DFT results

formula; symmetry; theory; energy of mixing from BNbO4 and BNbS4 in the I41/amd structure [meV/atom]
B2Nb2S7O; Cm; GGA-PBEsol; 103.7